* SiH3 adsorbed on bare Cu(111), coverage 1.14 per nm², intact: r²SCAN+rVV10 closest bonding distance of adsorbate Si to surface Cu 2.40 angstrom, closest bonding distance of adsorbate H to surface Cu 1.77 angstrom, largest-magnitude change in Si-H bond length on adsorption (signed) 0.096 angstrom
* cubic zirconium trialuminide: r²SCAN + Boltzmann transport with electron-phonon scattering (remark: this method missed its lab check) ρph(295 K) 9.82 uOhm cm, λ_mfp at 295 K, from ρλ/ρe-ph 9.90 nm
* elementary step SiF3N(CH3)2* + * → SiF2N(CH3)2* + F* on tetragonal MoSi2(112) with Si termination: rev-vdW-DF2 (remark: not checked against measurements) ΔE_rxn (species adsorbed separately) -1.07 eV
* alpha-quartz silicon dioxide (space group P3221), defect pair of the H interstitial and Si-site Sn, charge +1: DFT (r2SCAN) (remark: such values missed their lab check; the frozen core may make Si's shifts 10 to 20% too large) initial-state chemical shift of the silicon 2p binding energy for one atom 2.6 Å from the centre of the defect, referenced to the perfect lattice 1.49 eV, initial-state chemical shift of the silicon 2p binding energy for one atom 3.2 Å from the centre of the defect, referenced to the perfect lattice 0.66 eV, Si 2p ΔBE (initial state, defective minus perfect crystal, 2-atom average at 3.9 Å from the defect center) 0.90 eV, initial-state chemical shift of the silicon 2p binding energy for one atom 4.0 Å from the centre of the defect, referenced to the perfect lattice 0.67 eV
* the gas-phase reaction AlH2(NH2) → AlH2 + NH2: PBE0-D3(BJ) Al-N bond length to the leaving ligand in the reactant 1.766 angstrom, Σ(Wiberg-Mayer bond orders) to the leaving ligand 1.02, relaxed force constant of the dissociating bond 396 N/m, QTAIM charge of the leaving ligand in the reactant -0.80 e, vertical electronic dissociation energy (unrelaxed fragments) 461 kJ mol⁻¹
* AlAs (aluminum arsenide), Al-site La, neutral: r²SCAN + T-matrix and Boltzmann transport (remark: this method missed its lab check) lattice thermal conductivity κL (300 K, 1e17 defects/cm³) 99.6 W/m-K, κph (T = 300 K, n_def = 1 × 10¹⁸ cm⁻³) 93.9 W/m-K, phonon contribution to the thermal conductivity at room temperature with 1 × 10¹⁹ defects per cm³ 68.2 W/m-K, lattice thermal conductivity (LTC) with 1 × 10^20 defects/cm^3 at room temperature 25.9 W/m-K, phonon thermal conductivity at room temperature and a defect density of 1 × 10²¹ cm⁻³ 6.97 W/m-K
* HfO2:Ti (25 cat%) in the monoclinic P21/c phase, stress-free, one quasi-random Hf24Ti8O64 cell: HSE06 on r²SCAN+rVV10 geometries (remark: not checked against measurements) theoretical bandgap energy (counting any defect levels) 4.33 eV
* gas-phase ion-pair formation e⁻ + AlH(NHtBu) → AlH⁻ + NHtBu⁺ (rearranged) + e⁻: B2GP-PLYP-D3(BJ)//ωB97X-D3(BJ) (remark: not checked against measurements) thermochemical threshold at 0 K 7.67 eV
* gas-phase dissociative electron attachment e⁻ + Si(OMe)2(OEt) → Si(OMe)(OEt) + OCH3⁻: ωB97M-V//ωB97X-D3(BJ) (remark: not checked against measurements) thermochemical threshold at 0 K 1.15 eV
* CH4(a) → CH3(a) + H(a) on RhAl(110)-Al/Rh: harmonic transition-state theory on r²SCAN+rVV10//rev-vdW-DF2 (remark: the same calculation in rev-vdW-DF2 missed its lab check on barriers) log10 of the forward rate coefficient in s⁻¹ at 200 °C 3.8, log10 of the forward rate coefficient in s⁻¹ at 300 °C 5.0, log10 of the forward rate coefficient in s⁻¹ at 400 °C 5.8, log10 of the backward rate constant in site⁻¹ s⁻¹ at 300 °C and unit coverages 6.7, log₁₀ of the surface reaction probability per collision from the gas phase at 300 °C -6.2
* bare Si(100) in the p(2×2) buckled-dimer reconstruction, surface Si atom (bonded to 3 Si, and to Si of the adsorbate; 0.2 Å below the adsorbate-free surface's top heavy atom) beside the adsorbed product of the step SiMe3Cl → SiMe3* + Cl*, coverage 0.85 per nm²: PBEsol ΔSCF on r²SCAN+rVV10 geometries (remark: its lab check passed, but had no case like this; the product may have lower forms) EB(Si 2p3/2) (adsorbate-free surface E_vac = 0, calibrated to one experimental line) 104.28 eV, Si 2p3/2 CLS relative to the substrate component -0.06 eV
* reaction Mo(PhMe)2* → Mo(cyclo[C(CH2)CHCHCHCHCH])(PhMe)* + H* on Mo(110): harmonic transition-state theory on RPBE//rev-vdW-DF2 log10 of the forward rate coefficient in s⁻¹ at 200 °C 9.1, log10 of the forward rate coefficient in s⁻¹ at 300 °C 9.8, log10 of the forward rate coefficient in s⁻¹ at 400 °C 10.3, log10 of the backward rate constant in site⁻¹ s⁻¹ at 300 °C and unit coverages -8.5, log₁₀ of the surface reaction probability per collision from the gas phase at 300 °C -7.5
* 4H-silicon carbide, C-site In, 4H polytype, hexagonal (h) C site, charge +2, 3 unpaired electrons: hybrid DFT (HSE06) (remark: its small supercell probably lowers the symmetry; from a small supercell, whose images affect the defect strongly) interatomic separation r(In-Si) for the 3 Si atoms closest to In 2.34 angstrom, radial force constant kr between In and each of its 3 nearest Si neighbours 13.3 eV/Å², d(In–Si) for the 4th nearest Si atom 2.34 angstrom, bond-stretching force constant k between In and its 4th closest Si atom 12.8 eV/Å²
* bare Pt(111) following chlorine adsorption, 11.2 × 10¹⁴ cm⁻² Cl added, 0.80 nm² cell: r²SCAN+rVV10 (remark: a rebuilt layer, which a real surface needn't reach; r2SCAN+rVV10's magnetism here may be an artefact) number of severed backbonds in the slab cell 9
* Al-for-Hf substitution at the (010)-plane 180° ferroelectric domain wall in o-phase (Pca2_1) HfO2, with the tetragonal pattern reversed and the polar layers in register, which is locally Pbca, at -2% biaxial strain across the polar axis, charge -1, defect at (0, 0, 0) of the non-polar parent's cell, one defect per 52 Å² of wall, wall moving with oxygen crossing the cation plane: r²SCAN on r²SCAN+rVV10 geometries (remark: not checked against measurements; uncorrected for its images' field, which can attract the wall) Eb (wall step through the defect, easier direction) 0.600 eV, ΔE‡ of the domain-wall step through the defect, harder direction 0.834 eV, highest overall energy barrier for domain-wall motion past the defect in the easier direction 0.991 eV, overall energy barrier for the domain wall to pass the defect, harder direction 1.001 eV
* reaction [Co(NH3)5(H2O)]³⁺ + NH3 ⇌ [Co(NH3)6]³⁺ + H2O in aqueous solution: ωB97M-V/SMD//B3LYP-D4 with 12 explicit outer waters (remark: this method missed its lab check; the method's mean absolute error on like measurements is 1.8 log units) common logarithm of the equilibrium binding constant at 25 °C 5.9, standard reaction Gibbs energy at 25 °C -33.6 kJ mol⁻¹
* 3C-SiC (F-43m) with Al on 3.7% of the Si sites (1.8×10²¹ cm⁻³), periodic array of neutral dopants, at the undoped r2SCAN lattice, no spin-orbit coupling: TASK on r²SCAN geometries (remark: the same calculation in HSE06 missed its lab check) theoretical change in Eg with doping (host-like valence edge to host-like conduction edge) -0.042 eV
* gas-phase protolysis Ir(MeCp)(chd) + HCl → Ir(chd)Cl + MeCpH, MeCpH: 1-methylcyclopentadiene, chd: 1,3-cyclohexadiene: transition-state theory with Eckart tunneling on PW6B95-D3(BJ)//ωB97X-D3(BJ) (remark: the same calculation in ωB97M-V missed its lab check on rates) log10 of the high-pressure-limit rate constant (cm³ molecule⁻¹ s⁻¹) at 100 °C -29.4, log10 of the high-pressure-limit rate constant (cm³ molecule⁻¹ s⁻¹) at 200 °C -26.0, log10 of the high-pressure-limit rate constant (cm³ molecule⁻¹ s⁻¹) at 300 °C -23.8, log10 of the high-pressure-limit rate constant (cm³ molecule⁻¹ s⁻¹) at 400 °C -22.3
* InGaZnO4 (amorphous, low density, 5.24 g/cm³), 8 O atoms (those within 4 Å of the defect) at an O vacancy (charge +2; the missing O was bonded to 2 Ga and 1 Zn; nearest metals Ga at 2.3 Å, Ga at 2.8 Å, Zn at 3.4 Å and In at 4.0 Å): DFT (r2SCAN) (remark: not checked against measurements; a learned potential made the glass; without the cell's charged background, about 0.2 eV higher per unit of positive charge) mean O 1s ΔBE (initial state, same atoms, defective minus defect-free) 0.40 eV
* gaseous N,N'-diisopropylacetamidine (HiPr-amd), N atom (bonded to 2 C), isolated molecule: r²SCAN+rVV10 shortest N–C bond length 1.28 angstrom, longest N–C bond 1.45 angstrom
* the reaction TiI2* → TiI* + I* on Si-terminated C54-TiSi2(111): rev-vdW-DF2 (remark: this method missed its lab check) ETS − EIS, with the adsorbed reactant as initial state 0.24 eV
* a-In-Zn-O (cation ratio In:Zn = 1:1), O atom (bonded to 1 In and 3 Zn; 2.59 Å from the defect) at an O vacancy (charge 0; the missing O was bonded to 1 In and 3 Zn; nearest metals In at 1.5 Å, Zn at 1.7 Å, Zn at 2.4 Å, Zn at 2.4 Å and In at 3.4 Å): DFT (r2SCAN) (remark: not checked against measurements; a learned potential made the glass; with the core hole its sign may differ) initial-state chemical shift of the O 1s binding energy from its mean in the defect-free film -0.12 eV, defect-induced initial-state shift in the O 1s binding energy of the same atom 0.27 eV
* SiO2-on-Si3N4 structure (model no. 2), Si atom (bonded to 3 N at 1.87 to 1.97 Å; 0.0 Å from the defect's centre; 2.3 Å into the amorphous Si3N4 from the interface) at a Si dangling bond (backed by three N) (charge -1; 2.3 Å into the amorphous Si3N4 from the interface) in a stack: HSE06 ΔSCF (remark: atoms' shifts narrowly missed their lab check; one small model of the interface; the frozen core made Si's shifts 12% too large in test molecules) ΔEB(Si 2p) relative to the same atom in the defect-free system -2.21 eV
* amorphous Al2O3 with 7.2 OH/nm², diethylzinc adsorbed, 1.11 nm² cell, gas at 10 Pa: transition-state theory on r²SCAN+rVV10 (remark: not checked against measurements; one patch of a glass that a learned potential made; the slab has a lower form) log10 of the equilibrium fractional coverage of the molecular (non-dissociated) precursor state at 250 °C, ignoring its reactions -3.1